DFT results

According to DFT-PBEsol, the band of the torsion of OH bonded to Si (2 modes per cell) at the reacting site after the step O-H* + Hf(OMe)4 → O-Hf(OMe)3* + MeOH on α-cristobalite SiO2(101) with 4.9 single silanols per nm² (1.6 nm² cell) (remark: not checked against measurements; the product may have lower forms) has an infrared intensity I⊥ (per cell, field perpendicular to the surface plane) of 21 km/mol.
According to r2SCAN+rVV10, the band of the N-C stretch of CH2 bonded to C and N (mixed with the N-C stretch of CH3 bonded to N; the lower in wavenumber of 2 such; one mode per cell) at the reacting site after the step Ge-H* + Hf(NEtMe)4 → Ge-Hf(NEtMe)3* + HNEtMe on Ge(100)-(2×1) with the dangling bond of each dimer atom saturated by H (lateral cell size 1.3 nm²) (remark: not checked against measurements; the product may have lower forms) has an infrared intensity I⊥ (per cell, field perpendicular to the surface plane) of 14 km/mol.
According to rev-vdW-DF2, the band of the O-H stretch of OH bonded to Hf (one mode per cell) at the reacting site before the step O-H* + HfCl4 → O-HfCl3* + HCl on HfO2 (amorphous, surface OH: 6.7 nm⁻²) (lateral cell size 1.2 nm²) (remark: not checked against measurements; one small patch, and a learned potential made the glass) has an infrared intensity I⊥ (per cell, field perpendicular to the surface plane) of 11 km/mol.
According to rev-vdW-DF2, the band of the Si-H stretch of SiH bonded to two Cl and Si (one mode per cell) at the reacting site after the step SiH2Cl2(g) → SiHCl2* + H* (at an adatom and the nearest rest atom (bare Si and bare Si)) on clean adatom-bearing Si(111)-2×2 (lateral cell size 1.5 nm²) (remark: not checked against measurements; the product may have lower forms) has an infrared intensity I⊥ (per cell, field perpendicular to the surface plane) of 26 km/mol.